DFT results

tetragonal Mn3GeC (I4/mcm) was studied in r2SCAN meta-GGA, where its B_0 equals 142 GPa. tetragonal MgGaAlSnAs4 (I-4) was studied in r2SCAN+rVV10, where its B_0 equals 65 GPa. orthorhombic Sr3Co2O6 (Cmce) was studied in r2SCAN+U, where its B_0 equals 110 GPa. Within r2SCAN meta-GGA, YBiO4 (P21/c) is found to have a B_0 of 139 GPa. Within r2SCAN meta-GGA, orthorhombic Ti3CrCo4Si4 (Pmc2_1) is found to have a B_0 of 183 GPa. Within r2SCAN meta-GGA, monoclinic NiFeSe4 (P2/m) is found to have a B_0 of 90 GPa. hexagonal CoNi3 (P6_3/mmc) was studied in DFT (PBEsol), where its B_0 equals 233 GPa. Within r2SCAN meta-GGA, tetragonal K5BaNb6O18 (P4/mmm) is found to have a B_0 of 181 GPa. Within r2SCAN+U, orthorhombic Mg2VO3 (Ibam) is found to have a B_0 of 173 GPa. orthorhombic BaIn2BiSb (Pnma) was studied in r2SCAN+rVV10, where its B_0 equals 35 GPa. Within r2SCAN meta-GGA, tetragonal Rh2FeAl (P4/mmm) is found to have a B_0 of 217 GPa. monoclinic Co2SiB (P2_1) was studied in r2SCAN meta-GGA, where its B_0 equals 246 GPa. K2Na2VMo3O12 (Fmmm) was studied in r2SCAN meta-GGA, where its B_0 equals 205 GPa. orthorhombic BaCaAu2As2 (Pnnm) was studied in r2SCAN meta-GGA, where its B_0 equals 61 GPa. monoclinic Cu3V2O8 (P2_1/c) was studied in r2SCAN+U, where its B_0 equals 84 GPa. When Cu3V2O8 (phase not stated) is measured, the bulk modulus is 52 GPa. monoclinic CuBeGaSe3 (Cm) was studied in r2SCAN meta-GGA, where its B_0 equals 72 GPa. ThZr3Pt4 (Cm) was studied in r2SCAN meta-GGA, where its B_0 equals 159 GPa. orthorhombic CaPbO3 (Pnma) was studied in r2SCAN meta-GGA, where its B_0 equals 130 GPa. Within r2SCAN meta-GGA, trigonal Pt2Rh3O7 (P3) is found to have a B_0 of 212 GPa. Within r2SCAN meta-GGA, tetragonal LiPN2 (I-42d) is found to have a B_0 of 145 GPa. rhombohedral Cr2CAs (R-3m) was studied in r2SCAN meta-GGA, where its B_0 equals 167 GPa. Within r2SCAN meta-GGA, CdTh5S4 (R-3m) is found to have a B_0 of 100 GPa. tetragonal LiMoO2 (I4_1/amd) was studied in r2SCAN+U, where its B_0 equals 136 GPa. Within r2SCAN meta-GGA, trigonal Mg3IrO6 (P-31c) is found to have a B_0 of 152 GPa.